Calculated properties

When fluorine on the oxygen site in ZnInGaO4 (indium gallium zinc oxide) (R3m) (ordered model, (1 Ga + 3 Zn)-coordinated O site, charge +1, no free-carrier scattering, 1e20 defects/cm³) is calculated with PBEsol (partly with r²SCAN force constants) + T-matrix and Boltzmann transport (remark: the same calculation in r2SCAN missed its lab check on dopants that give free carriers; the defect's scattering is probably a little low; the real, disordered material conducts heat much less well), the avg. phonon-defect scattering rate (ΔIFC only, f = 0.5 THz) is 0.015 ns⁻¹, the avg. phonon-defect scattering rate (ΔIFC only, f = 1 THz) is 0.33 ns⁻¹, the avg. phonon-defect scattering rate (ΔIFC only, f = 1.5 THz) is 3.5 ns⁻¹, the avg. phonon-defect scattering rate (ΔIFC only, f = 2 THz) is 60 ns⁻¹, the avg. phonon-defect scattering rate (ΔIFC only, f = 3 THz) is 31 ns⁻¹ and the avg. phonon-defect scattering rate (ΔIFC only, f = 4 THz) is 42 ns⁻¹.
We ran PBEsol (partly with r²SCAN force constants) + T-matrix and Boltzmann transport on chromium on the silicon site in zinc-blende Ge0.5Si0.5 (ordered model, neutral, 2 unpaired electrons, 1e20 defects/cm³) (remark: the same calculation in r2SCAN missed its lab check; leaves out scattering by the defect's spin or reorientation; from a small supercell, whose images affect the defect strongly; the real, disordered material conducts heat much less well) and found that its avg. phonon-defect scattering rate (ΔIFC only, f = 0.5 THz) is 0.040 ns⁻¹, its avg. phonon-defect scattering rate (ΔIFC only, f = 1 THz) is 0.74 ns⁻¹, its avg. phonon-defect scattering rate (ΔIFC only, f = 1.5 THz) is 5.4 ns⁻¹, its avg. phonon-defect scattering rate (ΔIFC only, f = 2 THz) is 65 ns⁻¹, its avg. phonon-defect scattering rate (ΔIFC only, f = 3 THz) is 80 ns⁻¹ and its avg. phonon-defect scattering rate (ΔIFC only, f = 4 THz) is 71 ns⁻¹.
When chlorine on the arsenic site in AlAs (aluminum arsenide) (charge +2, no free-carrier scattering, 1e20 defects/cm³) is calculated with PBEsol (partly with r²SCAN force constants) + T-matrix and Boltzmann transport (remark: the same calculation in r2SCAN missed its lab check on dopants that give free carriers; the defect's scattering is probably a little low; rough, as an atom is too loosely held to be harmonic), the avg. phonon-defect scattering rate (ΔIFC only, f = 0.5 THz) is 300 ns⁻¹, the avg. phonon-defect scattering rate (ΔIFC only, f = 1 THz) is 220 ns⁻¹, the avg. phonon-defect scattering rate (ΔIFC only, f = 1.5 THz) is 11 ns⁻¹, the avg. phonon-defect scattering rate (ΔIFC only, f = 2 THz) is 39 ns⁻¹, the avg. phonon-defect scattering rate (ΔIFC only, f = 3 THz) is 42 ns⁻¹ and the avg. phonon-defect scattering rate (ΔIFC only, f = 4 THz) is 33 ns⁻¹.
We ran HSE06 (partly with r²SCAN force constants) + T-matrix and Boltzmann transport on N on O's site in β-Ga2O3 (C2/m) (threefold (two tetrahedral Ga neighbors) O site, charge -1, no free-carrier scattering, 1e20 defects/cm³) (remark: the same calculation in r2SCAN missed its lab check on dopants that give free carriers; the defect's scattering is probably a little low; the longest shear waves are probably too slow) and found that its avg. phonon-defect scattering rate (ΔIFC only, f = 1 THz) is 0.049 ns⁻¹.